Simulation summary

Compound; System; Method; Shortest bond length from Zr to the ligand's carboxyl O [Å]; Longest bond length from Zr to the ligand's carboxyl O [Å]; Bond length from Zr to the ligand's alcohol OH [Å]; Shortest bond length from Zr to hydroxide [Å]; Longest bond length from Zr to hydroxide [Å]; Shortest bond length from Zr to water [Å]
[Zr(C₄H₄O₅)(OH)₂(H₂O)₂] in water; "distorted pentagonal bipyramidal, singlet, ligand bound by 1 alcohol OH and 2 carboxyl O, protonated at coordinated alcohol O; ligand, in any protonation state: L-malate"; B3LYP-D4/C-PCM with no outer waters; 2.139; 2.186; 2.343; 1.992; 2.020; 2.302